Compound & Space group & System & Theory & Result & measured \\
\hline
monoclinic NaOH & - & -2% axial strain in the [100] direction & PBE & lowest zone-center optical phonon frequency (negative if imaginary) -138.1 cm⁻¹; mean electronic dielectric constant ε$_∞$ 2.336; directionally averaged long-wavelength refractive index 1.528 & unstrained NaOH (orthorhombic, Cmcm): refractive index = 1.457 (at 589 nm, least principal value) \\
InSnTe2 & P4/mmm & +1% biaxial strain in the (001) plane, other dimensions held & LDA & lowest zone-center optical phonon frequency (negative if imaginary) 32.60 cm⁻¹ & - \\
GaInCu$_2$O$_4$ & P$\bar{3}$m1 & -2.4% axial strain in the [1$\bar{1}$00] direction & PBEsol & lowest zone-center optical phonon frequency (negative if imaginary) 41.92 cm⁻¹ & - \\
beta-AlGaO$_3$ & - & - & PBE & lowest zone-center optical phonon frequency (negative if imaginary) 122.3 cm⁻¹ & - \\
ordered InGa$_{0.5}$Al$_{0.5}$S$_3$ & P$\bar{6}$m2 & at p = 4 GPa & PBEsol & lowest zone-center optical phonon frequency (negative if imaginary) -123.0 cm⁻¹ & - \\
barium calcium tin oxide (BaCaSn$_2$O$_6$) & P4/mmm & - & PET-OMat-S (machine-learned potential) & lowest zone-center optical phonon frequency (negative if imaginary) -139.6 cm⁻¹ & - \\
W & P63/mmc & - & MACE-MPA-0 (machine-learned potential) & lowest zone-center optical phonon frequency (negative if imaginary) -50.80 cm⁻¹ & - \\
NbBiSr$_4$O$_8$ & C2/m & - & SevenNet-l3i5 (machine-learned potential) & lowest zone-center optical phonon frequency (negative if imaginary) -209.1 cm⁻¹ & - \\
AlGaBN$_3$ & P3m1 & - & MACE-MPA-0 (machine-learned potential) & lowest zone-center optical phonon frequency (negative if imaginary) 90.54 cm⁻¹ & - \\
ZrVMn & Imma & - & SevenNet-0 (machine-learned potential) & lowest zone-center optical phonon frequency (negative if imaginary) 88.01 cm⁻¹ & - \\
Hf2ZrC3 & I4/mmm & - & r2SCAN & lowest zone-center optical phonon frequency (negative if imaginary) 132.2 cm⁻¹ & - \\
Ge$_3$Sb$_4$ & P31c & - & MACE-MPA-0 (machine-learned potential) & lowest zone-center optical phonon frequency (negative if imaginary) 20.26 cm⁻¹ & - \\